We ran RPBE//rev-vdW-DF2 on the reaction HfH(cyclo[CCHCHCHCH])Cp(NH)Cl* → HfH(cyclo[CCHCHCHCH])(NH)Cl* + (Cp)* on Hf/N-terminated HfN(100) and found that its E_TS − E_IS, with the adsorbed reactant as initial state is 1.71 eV.
When a free-standing (100) slab of tetragonal (P42/nmc) HfO2 with 3 cation layers (hkl relative to a 3.6 Å × 3.6 Å × 5.2 Å cell, unpassivated) is calculated with LDA on r2SCAN+rVV10 geometries (remark: not checked against measurements; the film left that phase as it relaxed, and what it became depends on the search), the abs. face-to-face vacuum-level offset is 0.47 eV.
When bare Rh(100) following iodine adsorption, 0.9 × 10¹⁴ cm⁻² I added (1.15 nm² surface cell) is calculated with r2SCAN+rVV10 (remark: from a provisional projection; its electronic state is in doubt), the pre-modification mean ICOHP of the Rh-Rh back bonds that survive, at surface Rh that becomes bonded to 1 added I is -1.33 eV and the mean ICOHP of the intact Rh–Rh back bonds after modification, for surface Rh bonded to 1 added I is -1.24 eV.
When an O atom (bonded to 2 Ga and 1 Zn; to 3 Ga without the defect; 2.97 Å from the defect) at interstitial H (charge -1; as a hydroxyl; nearest metals Ga at 2.5 Å, Ga at 2.5 Å, Ga at 2.7 Å, Ga at 2.9 Å and Zn at 2.9 Å) in a-In–Ga–Zn–O with cation ratio In:Ga:Zn = 1:4:1 is calculated with DFT (r2SCAN) (remark: not checked against measurements; a learned potential made the glass; metals trap two of the electrons, and in HSE06 such forms are almost never as stable as charge +1; includes a lasting rearrangement of the glass; without the cell's charged background, about 0.2 eV higher per unit of positive charge; with the core hole its sign may differ), the O 1s binding energy shift in the initial-state approximation, relative to the O mean in the pristine film is -0.19 eV and the initial-state oxygen 1s core-electron binding energy minus that of the same atom without the defect is -0.05 eV.
When titanium monoaluminide (TiAl) (P4/mmm) (L1_0 phase under (110) equibiaxial tension with the out-of-plane stress relaxed) is calculated with DFT-PBEsol (remark: past the first instability in r2SCAN), the average in-plane true stress at 6% biaxial strain is 11.6 GPa, the average in-plane true stress at 8% biaxial strain is 14.4 GPa, the average in-plane true stress at 10% biaxial strain is 16.8 GPa, the average in-plane true stress at 12% biaxial strain is 18.6 GPa, the average in-plane true stress at 14% biaxial strain is 20.0 GPa and the average in-plane true stress at 16% biaxial strain is 21.1 GPa.
When the Vac_{Cd}-Cl_{Te} complex in sphalerite-type cadmium(II) telluride (charge -1, C3v symmetry, atom: the defect's Cl, with 3 Cd as neighbours) is calculated with DFT (r2SCAN), the maximum eigenvalue of the atom's 3×3 on-site Hessian block (all other atoms frozen) is 2.35 eV/Å², the middle eigenvalue of the on-site force-constant matrix with all other atoms held fixed is 2.33 eV/Å² and the on-site force constant along the softest direction (all other atoms fixed) is 1.12 eV/Å².
When a surface Ta atom (bonded to 5 N, and to Mo of the adsorbate; 0.5 Å below the adsorbate-free surface's top heavy atom) beside the adsorbed product of the step MoO2Cl2 → MoO2Cl* + Cl* on bare, distorted (100) surface of cubic TaN (surface coverage 0.65 nm⁻²) is calculated with r2SCAN ΔSCF on r2SCAN+rVV10 geometries (remark: its lab check passed, but had no case like this; the thin slab distorts; the surface is metastable, as it has a lower form; the program warned about the relaxation's electronic state; the slab is probably too thin, so it may be 0.4 eV off; its calibration, in a metal, may not carry over; the product may have lower forms), the Ta 4f7/2 binding energy (referenced to the Fermi level, calibrated to one measured line) is 23.50 eV.
When the SiCl(py)⁺ + Cl + 2 e⁻ channel of gas-phase electron-impact ionization of SiCl2(py) (py: pyridine) is calculated with CCSD(T)//ωB97X-D3(BJ) (remark: not checked against measurements), the 0 K thermochemical threshold energy is 9.96 eV.
When Ca and Si co-doped wurtzite GaN (8.33% and 8.33% of cation sites, respectively) ((0001) thin film under 0% biaxial strain, one quasirandom Ga40Ca4Si4N48 supercell) is calculated with r2SCAN+rVV10, the ECN(N) is 3.7 and the mean interatomic distance from N to its bonded neighbors is 1.928 Å.
When interstitial H near the HfO2/Si(001) interface (0.2 Å into the Si from interface 1, the upper (001) face of Si against HfO2, bonded to 1 O at charge +1, bonded to 2 Hf at charge -1, Fermi level at the VBM of Si, against H2 molecules) is calculated with DFT (r2SCAN) (remark: one site in one model; its rebonding leaves an atom further out short of a bond; not checked against measurements), the ΔH_f (q = 0) is 1.41 eV.
When atomic H coadsorbed with Cp on Ir(111) (Cp preadsorbed at 1.2 per nm²) (surface cell area 1.61 nm²) is calculated with optB88-vdW//rev-vdW-DF2 (remark: the same calculation in rev-vdW-DF2 missed its lab check on clean surfaces), the formation energy relative to H2(g) is -0.45 eV.
We ran hybrid DFT (HSE06) on the point defect Cr_{B} in c-boron nitride (charge -2, spin 5/2, about Td symmetry, nucleus: N with 4 B at 1.55 to 1.59 Å, 3.0 Å from the atom with the most spin, mean of 12 alike) and found that its integrated p spin density inside the atomic PAW sphere is 0.004 electrons.
When the intermediate in the aqueous cleavage of the Al-P bond of AlCl2(H2O)-PH2 (a cluster model of AlP) by acid hydrolysis with H3O⁺ (3 further explicit waters, etchant at 1 mol/L, hydrolysis; at this point: with the bond whole and no new group other than water on the metal) is calculated with B3LYP-D4/C-PCM, the Al–P_LG distance (LG: leaving group) is 2.545 Å.
We ran DD-r2SCAN on the Vac_{C}-S_{C} complex in cubic diamond (carbon) (total magnetic moment 0 μB for q = 0 and 1 μB for q = -1) (remark: such values missed their lab check) and found that its vertical luminescence energy for conduction-band electron capture, initial defect charge 0 is 1.62 eV, its vertical optical ionization energy, electron to the conduction band, initial charge state -1 is 2.06 eV, its vertical emission energy for radiative capture of a hole by the defect in charge state -1 is 3.53 eV and its E_opt (vertical), hole photoionization to the valence band from charge 0 is 3.96 eV.
We ran DD-PBE0 on HSE06 geometries on the Si_{C}-Mg_{Si} complex in 4H-carborundum (4H polytype, charge +3, spin 1/2, on the quasi-cubic site of C and the quasi-cubic site of Si, about Cs symmetry, nucleus: Si with 3 C at 1.86 to 1.89 Å, 3.25 Å from the atom with the most spin) and found that its Voronoi atomic spin population ρ is -0.020 electrons.
When a Si vacancy near the SiO2/Si0.75Ge0.25(110) interface (Si0.75Ge0.25 strained to Si) (Si0.75Ge0.25 side of interface 1, depth 8.7 Å, 4 Si first neighbours) is calculated with hybrid DFT (HSE06) (remark: one site in one model; one charge is only metastable; a nearby site is lower; a lower state of another sort isn't counted; not converged with the cell's size; this method missed its lab check), the defect transition level above the valence band of Si0.75Ge0.25 for charge +2 → +1, without lattice relaxation after the transition is -0.16 eV, the relaxation energy after the vertical transition from charge +2 to +1 is 0.19 eV, the defect transition level above the valence band of Si0.75Ge0.25 for charge +1 → +2, without lattice relaxation after the transition is -0.51 eV, the relaxation energy after the vertical transition from charge +1 to +2 is 0.17 eV and the ΔQ (+2/+1) is 5.5 amu^½ Å.
We ran PBE0-D3(BJ)//ωB97X-D3(BJ) on the gas-phase protolysis Ta((CH3)3CN)(N(CH3)2)3 + HI → Ta((CH3)3CN)(N(CH3)2)2I + HN(CH3)2 (remark: the same calculation in ωB97M-V missed its lab check on transition metals' reaction enthalpies) and found that its reaction enthalpy ΔH_r (298 K) is -94.0 kJ mol⁻¹.
We ran PBEsol on r2SCAN geometries on Ir migration by the interstitial mechanism in ZrB2 (P6/mmm) (remark: not checked against measurements) and found that its activation energy for migration within the (001) plane is 3.67 eV, its upper bound on the migration barrier for three-dimensional diffusion is 4.06 eV, its energy cost of the true interstitial over the most stable form, where it replaces a host atom on its site is 3.33 eV and its interstitial migration energy E_m along a path that never takes a substitutional site is 0.48 eV.
We ran ωB97M-V/C-PCM//B3LYP-D4 on the oxidation of the Ge-Ge bond in the GeH(GeH3)2-GeH3 cluster (a model for germanium) by H2O2 in the presence of HF in aqueous medium (extra explicit H2O: 3, etchant: 1 M and preassociated, oxidation: single-step) (remark: this method missed its lab check; B3LYP-D4 and ωB97M-V disagree, so the saddle may be misplaced; probably too high, as this functional overestimates saddles with a long O-O bond; ωB97M-V's barriers for Ge and SiGe are far above those from measured etch rates) and found that its activation free energy at 25 °C (largest rise from the reactants or any earlier minimum) is 164.6 kJ mol⁻¹ and its decadic logarithm of the Eyring–Polanyi rate per bond in s⁻¹ at 25 °C with the pre-formed etchant complex at 1 mol dm⁻³ is -16.0.
We ran DFT (r2SCAN) on phosphorus substituted on an Si site at the coincidence interface of tetragonal MoSi2(110) with TiN(001) (solute coverage 1 atom per 1.06 nm², 6:12 coincidence cell, 1.7° rotation, TiN strained 2.7% and -3.8%) (remark: this method missed its lab check; an idealized interface, with no sites tried inside the TiN) and found that its ΔW_sep per solute atom (Rice-Wang), solute on the MoSi2 fracture surface, negative for embrittlement is 0.27 eV and its change in Griffith work of interfacial separation due to the solute, per unit area, solute on the MoSi2 free surface after cleavage is 0.04 J m⁻².
When bare Co(0001) following hydrogen adsorption, 6.3 × 10¹⁴ cm⁻² H added (0.63 nm² surface cell) is calculated with r2SCAN+rVV10, the q_Co from Bader analysis before modification, averaged over surface Co that will bond to 1 added H is -0.02 e, the post-modification mean Bader charge of surface Co bound to 1 added H is 0.08 e, the pre-modification average Co–Co back-bond distance (bonds that remain unbroken) at surface Co sites that bind 1 added H is 2.442 Å and the avg. Co-Co back bond length, modified surface, intact bonds, surface Co with 1 added H is 2.447 Å.
We ran r2SCAN on r2SCAN+rVV10 geometries on a surface W atom (bonded to 10 W, and to Si of the adsorbate; level with the adsorbate-free surface's top heavy atom; W-W 2.65 to 3.28 Å, W-adsorbate Si 2.42 Å) beside reacted SiI4 (split into Si (on W) and 4 × I (on W)) on bare W(110) (coverage 0.88 per nm²) (remark: other products may be lower) and found that its initial-state Bader charge of W (no core hole) is -0.05 e and its QTAIM charge of W in the presence of the core hole, including the hole's charge is -0.71 e.
We ran DFT-PBEsol on a single Nb adatom on bare β-Si3N4(0001) (unreacted with the surface) (remark: the same calculation in r2SCAN+rVV10 missed its lab check; rests on an intact structure that is metastable against reacting with the surface; the program warned about an electronic state; the surface is metastable, as it has a lower form) and found that its adatom binding energy E_b, free-atom reference (positive = bound) is 7.72 eV.
When Si2H6(ads) → SiH3SiH2(ads) + H(ads) on acetylacetonate-covered Mo(110) (2.3 ligands/nm²) (1.75 nm² cell, acac: acetylacetonate) is calculated with RPBE//rev-vdW-DF2 (remark: not checked against measurements; it may split as it lands; an adsorbed state may be short-lived; the layer has a lower arrangement that the search missed), the ΔE_rxn (species adsorbed separately) is -1.26 eV.